{"compound": "InGaZnO4 (amorphous)", "system": "O atom (bonded to 1 In, 1 Ga and 1 Zn; 2.87 Å from the defect) at an O vacancy holding one H (charge -1; as H on metal; the missing O was bonded to 3 In and 1 Ga; nearest metals In at 1.6 Å, In at 1.8 Å, In at 2.2 Å, Zn at 3.5 Å and Ga at 3.6 Å)", "method": "DFT (r2SCAN)", "remark": "not checked against measurements; a learned potential made the glass; metals trap two of the electrons, and in HSE06 such forms are almost never as stable as charge +1; without the cell's charged background, about 0.2 eV higher per unit of positive charge; with the core hole its sign may differ", "initial-state O 1s core-level shift (CLS) from the mean O binding energy in the defect-free film [eV]": -0.13, "ΔEB(O 1s, initial state) with respect to the same site in the defect-free cell [eV]": 0.25}